Task: estimate the HSE12s result for the (100) surface of Sc5SiTe4 (I4/m) (9.1 Å film).
Answer: density of states within about 0.2 eV of the Fermi level 0.477 states/eV per atom

Task: estimate the HSE06 result for a neutral Ni-site vacancy (V_Ni) in cubic TiPdNiAl (#216) (32 atoms per supercell).
Answer: density of states within about 0.4 eV of the Fermi level 0.558 states/eV per atom

Q: What does LDA+SOC give for tetragonal NaLiAl2Se4 (#82)?
A: The mean electron effective mass is 0.23 electron masses.

Q: What does r2SCAN+D3(BJ) give for the (100) face of tetragonal BaIrSnGe (#129) (4.2 Å thick film)?
A: The surface energy is 0.92 J/m².

Q: What does optB88-vdW give for AlB2 (P6/mmm)?
A: The density of states within about 0.2 eV of the Fermi level is 0.123 states/eV per atom.

Task: estimate the PBEsol result for Pt2AuZn3 (P4/mmm).
Answer: bulk modulus 176 GPa

Task: estimate the HSE06 result for Ni2GeO4 (Fd-3m).
Answer: calculated widest gap near the Fermi level 3.796 eV, calculated gap between filled and empty levels 3.796 eV and largest spin moment on one atom 1.710 μB
Measurements on Ni2GeO4 (Fd-3m) find an ordered moment of 2.2 μB (cubic, for Ni, 4.2 K).

Task: estimate the r²SCAN result for a neutral Te interstitial (Te_i) in triclinic Y6Sb2As3Te (#2) (36 atoms per supercell).
Answer: density of states within about 0.4 eV of the Fermi level 0.221 states/eV per atom

Task: estimate the r²SCAN result for tetragonal Zr2PdGa (#123).
Answer: volume 18.3 Å³ per atom

Task: estimate the PBEsol result for the (100) surface of LaGa3Al (I4mm) (9.0 Å film).
Answer: density of states within about 0.2 eV of the Fermi level 0.336 states/eV per atom

Q: What does r²SCAN give for the (100) face of orthorhombic GaAlN2 (#33) (8.2 Å thick film)?
A: The ionization potential is 5.83 eV.

Q: What does PBEsol give for the (101) face of tetragonal Hf5Fe4Cu (#123) (6.1 Å thick film)?
A: The work function is 3.98 eV.

Task: estimate the PBEsol result for Ag substituting for Mg in zinc-blende MgSe (F-43m) (1 in 27).
Answer: substitution energy 3.38 eV

Q: What does PET-OMat-S (machine-learned potential) give for monoclinic La4Y2C3Se3 (#12)?
A: The elastic Debye temperature is 323.8 K.

Task: estimate the HSE06 result for a Sc-for-Al substitution (Sc_Al) in tetragonal AlN (aluminium nitride) (#136) (site fraction 1/32).
Answer: calculated widest gap near the Fermi level 5.119 eV and calculated gap between filled and empty levels 5.119 eV
Measurements on undoped AlN (wurtzite, P63mc) find a band gap of 6.02 eV (298 K).

Task: estimate the r2SCAN+rVV10+SOC result for a neutral Ti-on-Mo antisite (site 2 of 3) in TiMo3Te8 (Pmm2) (24-atom cell).
Answer: density of states within about 0.4 eV of the Fermi level 0.657 states/eV per atom

Q: What does PET-MAD-S 1.6 (machine-learned potential) give for a neutral In interstitial (In_i) in monoclinic RbAgInCl6 (#5) (27-site supercell, all Δμ = 0 relative to the elemental phases)?
A: The formation energy is -5.14 eV.

Q: What does r²SCAN give for a Hf-for-K substitution (Hf_K) in monoclinic KNbO3 (potassium metaniobate) (#6) (site fraction 1/6) (remark: doubtful: the moment doesn't fit the electron count, so bands are partly filled on this k-mesh)?
A: The net spin moment of the cell is 0.672 μB and the largest spin moment on one atom is 0.072 μB.

Task: estimate the PBEsol result for monoclinic ZrWMoN2 (#9).
Answer: density of states within about 0.4 eV of the Fermi level 0.452 states/eV per atom

Task: estimate the PET-OMat-S (machine-learned potential) result for Fe5CoPd3Pt (Pmm2).
Answer: transverse speed of sound in a polycrystal 2.130 km/s and elastic Debye temperature 299.2 K

Q: What does r²SCAN give for the (101) face of tetragonal Al8Si (#139) (7.2 Å thick film) (remark: doubtful)?
A: The density of states within about 0.2 eV of the Fermi level is 0.459 states/eV per atom.

Task: estimate the N12 result for the (110) face of cubic YbB6 (ytterbium hexaboride) (#221) (8.7 Å thick film) (remark: doubtful: it includes the strain energy of another functional's geometry).
Answer: surface energy 3.21 J/m²

Task: estimate the r2SCAN+D4 result for a sheet of CaPS3 (R-3) (3 layers).
Answer: electron affinity 3.94 eV

Q: What does PBEsol give for Hf6Co4SiGe5 (Cm)?
A: The density of states within about 0.4 eV of the Fermi level is 0.644 states/eV per atom and the energy of mixing from Hf3Co2Si3 and Hf3Co2Ge3 in the Cmcm structure is -9.606 meV/atom.

Task: estimate the PBEsol result for the (010) surface of Ba2IrO3 (Immm) (6.0 Å film).
Answer: surface energy 1.21 J/m²

Task: estimate the optB88-vdW result for a (001) film of SrZn (about 12 Å thick).
Answer: density of states within about 0.2 eV of the Fermi level 0.924 states/eV per atom

Task: estimate the r²SCAN result for a Lu-for-Sc substitution (Lu_Sc) in rocksalt scandium(III) nitride (#225) (site fraction 1/16).
Answer: calculated widest gap near the Fermi level 0.301 eV and calculated gap between filled and empty levels 0.301 eV
As measured, undoped ScN (Fm-3m) has a band gap of 0.9 eV.

Task: estimate the HSE06 result for Se substituting for S (next to 4 Cd) in CdZnS2 (Pmm2) (1 in 12) (remark: doubtful: it includes the strain energy of another functional's geometry).
Answer: substitution energy 0.12 eV

Q: What does rVV10 give for a Mg-for-Bi substitution (Mg_Bi) in trigonal Ca2Bi2Se5 (#164) (site fraction 1/8)?
A: The substitution energy is -0.70 eV.

Task: estimate the PBEsol result for a neutral Ba-on-Sr antisite in BaSr4Ca4 (I4/mmm) (27-atom cell).
Answer: density of states within about 0.4 eV of the Fermi level 1.405 states/eV per atom

Q: What does r²SCAN give for the (11-20) surface of CaZnSi (P63/mmc) (4.2 Å film)?
A: The mean distance to the nearest neighbour is 2.545 Å, the distance between the film's outermost nuclei is 1.999 Å and the shortest distance between two atoms is 2.336 Å.

Task: estimate the r²SCAN result for a neutral C-site vacancy (V_C) in tetragonal TiHfCN (#123) (32 atoms per supercell).
Answer: density of states within about 0.4 eV of the Fermi level 0.281 states/eV per atom